Calculated properties

When (V_N + H) near the interface of polar-oriented GaN with overlying Si$_{3}$N$_{4}$ (1.5 Å from the Ga-face GaN (0001) interface (interface 1) into the amorphous Si$_{3}$N$_{4}$) is calculated with hybrid DFT (HSE06) (remark: one site in one model; the defect moves or rebonds away from this site; the passivant doesn't stay bonded at the defect; not checked against measurements), the hydrogen binding energy (positive when bound, relative to the free atom) for a charge-conserving reaction at q = +1 is 2.16 eV, the hydrogen binding energy (positive when bound, relative to the free atom) for a charge-conserving reaction at q = 0 is 3.82 eV, the energy released on binding a free H atom when E$_{F}$ lies at the top of the GaN valence band is 4.41 eV, the binding energy relative to an isolated H atom with the Fermi level at midgap of GaN (positive = bound) is 2.85 eV and the E$_{b}$ vs. free H atom (E$_{F}$ = E$_{c}$ of GaN, > 0 if bound) is 2.64 eV.
We ran hybrid DFT (HSE06) on a Si dangling bond (backed by three Si) with added H near the interface of SiO2 on Si0.75Ge0.25(001) strained to Si (within Si$_{0.75}$Ge$_{0.25}$, 0.8 Å from interface no. 2) (remark: one site in one model; a lower structure may be missing; this method missed its lab check) and found that its hydrogen binding energy (positive when bound, relative to the free atom) for a charge-conserving reaction at q = 0 is 3.36 eV, its energy released on binding a free H atom when E$_{F}$ lies at the top of the Si$_{0.75}$Ge$_{0.25}$ valence band is 3.36 eV, its binding energy relative to an isolated H atom with the Fermi level at midgap of Si$_{0.75}$Ge$_{0.25}$ (positive = bound) is 3.36 eV and its E$_{b}$ vs. free H atom (E$_{F}$ = E$_{c}$ of Si$_{0.75}$Ge$_{0.25}$, > 0 if bound) is 3.12 eV.
We ran HISS on V_Si decorated with H near the a-SiO$_{2}$/a-InGaZnO$_{4}$ interface (at a depth of 1.8 Å in amorphous SiO$_{2}$ from interface 1) (remark: one site in one model; includes a wider rearrangement of the stack; a broken-symmetry spin state; not checked against measurements) and found that its hydrogen binding energy (positive when bound, relative to the free atom) for a charge-conserving reaction at q = +2 is 4.20 eV.
We ran DFT (r2SCAN) on a •N≡Al2Ga dangling bond with an added H, near the interface of Si$_{3}$N$_{4}$ on polar-face Al$_{0.25}$Ga$_{0.75}$N (1.0 Å from the Si$_{3}$N$_{4}$/N-face Al$_{0.25}$Ga$_{0.75}$N(000$\bar{1}$) interface (interface 2), on the Al$_{0.25}$Ga$_{0.75}$N side) (remark: one site in one model; a lower structure may be missing; not checked against measurements) and found that its hydrogen binding energy (positive when bound, relative to the free atom) for a charge-conserving reaction at q = 0 is 4.74 eV, its energy released on binding a free H atom when E$_{F}$ lies at the top of the Al$_{0.25}$Ga$_{0.75}$N valence band is 4.74 eV, its binding energy relative to an isolated H atom with the Fermi level at midgap of Al$_{0.25}$Ga$_{0.75}$N (positive = bound) is 4.25 eV and its E$_{b}$ vs. free H atom (E$_{F}$ = E$_{c}$ of Al$_{0.25}$Ga$_{0.75}$N, > 0 if bound) is 2.80 eV.